1. orthorhombic ordered La2PtPdAs1.5P0.5 [No. 44]: DFT (PBEsol) La2PtPdP2–La2PtPdAs2 mixing energy (P-6m2 endmembers as reference) 6.268 meV/atom
2. La2PtPdAsP [Cm]: WC (remark: doubtful: it includes the strain energy of another functional's geometry) La2PtPdP2–La2PtPdAs2 mixing energy (P-6m2 endmembers as reference) -1.414 meV/atom